Computed values

crystal & space group & case & functional & remark & substitution energy [eV] \\
\hline
InIr$_{2}$Nb$_{2}$ & P4/mbm & point defect Sn$_{In}$, substitution level 1/6 & r²SCAN & - & 0.23 \\
Mg$_{6}$SrGe$_{2}$ & P4/mmm & point defect Zn$_{Ge}$, substitution level 1/8 & r²SCAN & doubtful & 0.60 \\
Al$_{2}$Ga$_{2}$As$_{3}$Sb & Cmm2 & point defect S$_{As}$ (site 1 of 2), substitution level 1/12 & WC & doubtful: it includes the strain energy of another functional's geometry & -0.07 \\
HfLa$_{4}$As$_{5}$ & I4 & point defect P$_{As}$ (next to 2 Hf and 4 La), substitution level 1/15 & HSE06 & - & -0.07 \\
ZnCd$_{3}$S$_{3}$Se & Amm2 & point defect Au$_{Cd}$ (next to 2 S and 2 Se), substitution level 1/12 & SevenNet-l3i5+D3(BJ) (machine-learned potential) & - & 1.70 \\
strontium dialuminate (SrAl$_{4}$O$_{7}$) & C2/c & point defect Sc$_{Al}$ (site 2 of 2), substitution level 1/8 & HSE06 & - & -0.41 \\
TiAl2 & Cmmm & As substituting for Al (site 3 of 3), 1 in 24 & PBEsol & - & -0.04 \\
triiron aluminide (Fe$_{3}$Al) & Fm$\bar{3}$m & point defect Mg$_{Al}$, substitution level 1/8 & PET-OMat-S (machine-learned potential) & - & 1.71 \\
MgB7 & Imma & Sc substituting for Mg (12-fold site), 1 in 4 & r²SCAN & - & -0.62 \\
NiY$_{2}$Ge$_{3}$ & P6/mmm & point defect Zn$_{Ni}$, substitution level 1/4 & PBEsol & doubtful & 1.13 \\
ZrSSe & P63mc & Te substituting for S, 1 in 8 & r²SCAN+D3(BJ) & - & 1.38 \\
Ba2VS4 & P21/m & Cr substituting for V, 1 in 4 & SevenNet-0 (machine-learned potential) & - & 0.79 \\
Ti$_{3}$PbO$_{7}$ & P2$_{1}$/m & point defect Sb$_{Pb}$, substitution level 1/4 & PBEsol & - & 0.91 \\
GaSc$_{2}$YN$_{4}$ & Pm & point defect Ti$_{Sc}$ (site 2 of 2), substitution level 1/8 & HSE06 & doubtful: it includes the strain energy of another functional's geometry & 1.27 \\
IrNb & Pmma & point defect Mg$_{Nb}$ (site 2 of 2), substitution level 1/12 & r²SCAN & - & 0.61 \\
Cr$_{4}$MoNb & F$\bar{4}$3m & point defect Re$_{Mo}$, substitution level 1/4 & AM05 & doubtful: it includes the strain energy of another functional's geometry & -0.16 \\